{"formula": "ordered Hf0.5Zr0.5O2", "sg": "Pc", "case": "Hf-site W (W_Hf), polar orthorhombic phase, Hf and Zr in alternate (001) planes, charge -1, spin 3/2, about C1 symmetry, nucleus: O with 2 Zr at 2.11 to 2.24 Å, 1 W at 2.21 Å and 1 Hf at 2.24 Å, 2.21 Å from the atom with the most spin", "xc": "DD-PBE0 on HSE06 geometries", "isotropic ¹⁷O hyperfine coupling a [MHz]": -3.86, "axial ¹⁷O hyperfine coupling b (A∥ = a + 2b) [MHz]": 1.42, "quadrupole coupling eQVzz/h of ¹⁷O [MHz]": -1.79, "net spin on the atom (in its Voronoi cell) [electrons]": 0.073}
{"formula": "α-quartz SiO2", "sg": "P3221", "case": "Ga on Si's site next to interstitial Na, charge +1, spin 1/2, about C1 symmetry, nucleus: O with 2 Si at 1.59 to 1.62 Å, 2.61 Å from the atom with the most spin", "xc": "HSE", "remark": "HSE06, which gave the structure, may spread the hole too far", "isotropic ¹⁷O hyperfine coupling a [MHz]": -0.83, "axial ¹⁷O hyperfine coupling b (A∥ = a + 2b) [MHz]": -5.00, "quadrupole coupling eQVzz/h of ¹⁷O [MHz]": -5.22, "field-gradient asymmetry η": 0.20, "net spin on the atom (in its Voronoi cell) [electrons]": 0.025, "net p spin on the atom (in its PAW sphere) [electrons]": 0.023}
{"formula": "zircon-type ZrSiO4", "case": "O-site N (N_O), charge +3, spin 1, about C1 symmetry, nucleus: O with 1 Si at 1.63 Å and 2 Zr at 2.17 to 2.23 Å, 2.95 Å from the atom with the most spin", "xc": "r2SCAN on HSE06 geometries", "remark": "this charge is never the stable one; a lower, rearranged state exists; in a test radical the isotropic part was over 25% off the all-electron value", "isotropic ¹⁷O hyperfine coupling a [MHz]": -2.42, "axial ¹⁷O hyperfine coupling b (A∥ = a + 2b) [MHz]": -1.59}
{"formula": "zircon-type HfSiO4", "case": "F–vacancy complex (F_O–V_Hf), charge 0, spin 1/2, about C1 symmetry, nucleus: O with 1 Si at 1.63 Å and 2 Hf at 2.11 to 2.28 Å, 2.82 Å from the atom with the most spin", "xc": "r2SCAN on HSE06 geometries", "remark": "this charge is never the stable one; in a test radical the isotropic part was over 25% off the all-electron value", "isotropic ¹⁷O hyperfine coupling a [MHz]": -5.31, "axial ¹⁷O hyperfine coupling b (A∥ = a + 2b) [MHz]": -5.18}
{"formula": "beta-Ga2O3", "sg": "C2/m", "case": "Hf–Li complex (Hf_Ga–Li_Ga), charge 0, spin 1/2, on the Ga site with 6 O at a mean 2.00 Å and the Ga site with 6 O at a mean 2.00 Å, about C1 symmetry, nucleus: O with 2 Ga at 1.90 to 2.06 Å and 1 Li at 2.13 Å, with the most spin", "xc": "HSE", "isotropic ¹⁷O hyperfine coupling a [MHz]": -50.6, "axial ¹⁷O hyperfine coupling b (A∥ = a + 2b) [MHz]": -132, "quadrupole coupling eQVzz/h of ¹⁷O [MHz]": -14.4, "field-gradient asymmetry η": 0.50, "net spin on the atom (in its Voronoi cell) [electrons]": 0.895, "net s spin on the atom (in its PAW sphere) [electrons]": 0.013}
{"formula": "MgO", "case": "Ga–vacancy complex (Ga_Mg–V_Mg), charge 0, spin 1/2, about Cs symmetry, nucleus: O with 6 Mg at 2.08 to 2.15 Å, 2.95 Å from the atom with the most spin", "xc": "DD-PBE0 on HSE06 geometries", "remark": "HSE06, which gave the structure, may spread the hole too far", "isotropic ¹⁷O hyperfine coupling a [MHz]": -1.94, "axial ¹⁷O hyperfine coupling b (A∥ = a + 2b) [MHz]": -3.54, "quadrupole coupling eQVzz/h of ¹⁷O [MHz]": -0.58, "net spin on the atom (in its Voronoi cell) [electrons]": 0.018}
{"formula": "α-Al2O3", "sg": "R-3c", "case": "Nb on Al's site, charge -1, spin 3/2, about C3 symmetry, nucleus: O with 3 Al at 1.81 to 1.98 Å and 1 Nb at 2.16 Å, 2.16 Å from the atom with the most spin, mean of 3 alike", "xc": "DD-PBE0 on HSE06 geometries", "isotropic ¹⁷O hyperfine coupling a [MHz]": -1.07, "axial ¹⁷O hyperfine coupling b (A∥ = a + 2b) [MHz]": 1.30, "quadrupole coupling eQVzz/h of ¹⁷O [MHz]": 2.57, "net spin on the atom (in its Voronoi cell) [electrons]": 0.080}
{"formula": "m-HfO2", "case": "Zr–vacancy complex (Zr_Hf–V_O), charge +1, spin 1/2, on the O site with 3 Hf at a mean 2.08 Å, about C1 symmetry, nucleus: O with 4 Hf at 2.10 to 2.29 Å, 6.01 Å from the atom with the most spin", "xc": "PBEsol on HSE06 geometries", "isotropic ¹⁷O hyperfine coupling a [MHz]": -14.1, "axial ¹⁷O hyperfine coupling b (A∥ = a + 2b) [MHz]": -1.47, "quadrupole coupling eQVzz/h of ¹⁷O [MHz]": -0.97, "net spin on the atom (in its Voronoi cell) [electrons]": 0.011}